Calculated properties

At the DFT (r2SCAN) level, Dion–Jacobson CsBiNb₂O₇ shows a largest phonon frequency in the Brillouin zone of 945 cm-1, an average phonon frequency ⟨ω⟩ of 317 cm-1, a Debye temperature from the mean lattice vibrational frequency of 608 K, a maximum phonon gap of 80 cm-1, a zero-point energy of 59.0 meV/atom and a specific heat capacity at constant volume c_V (T = 298 K) of 0.342 J/g·K.